DFT results

compound  symmetry  system  theory  result
MgPb2S2Se  P3m1  (11-20) face, slab thickness = 8.1 Å  HSE06  calculated band gap 2.45 eV
UB2O6  C2/c  sheet, 1 layer  r²SCAN+D3(BJ)  electron affinity 5.36 eV